Calculated properties

| compound | space group | functional | remark | result |
|---|---|---|---|---|
| WNiPt₃ intermetallic | Cm | r2SCAN | - | mean separation ⟨d⟩ between nickel and its 12 closest neighbors 2.720 angstrom; mean separation ⟨d⟩ between platinum and its 12 closest neighbors 2.737 angstrom |
| V₈NiPd₂Pt intermetallic | C2/m | r2SCAN | - | mean separation ⟨d⟩ between nickel and its 12 closest neighbors 2.677 angstrom; mean separation ⟨d⟩ between platinum and its 12 closest neighbors 2.699 angstrom |
| MnCo₃Ni intermetallic | Cm | PBEsol | doubtful | mean separation ⟨d⟩ between nickel and its 12 closest neighbors 2.449 angstrom; mean separation ⟨d⟩ between cobalt and its 12 closest neighbors 2.445 angstrom |